DFT (r2SCAN) run on Sm18Si4As17(0001) slab in No. 164 finished: specific surface energy = 1.25 J/m2
DFT (r2SCAN) run on InAlP2(110) slab in No. 33 finished: specific surface energy = 0.78 J/m2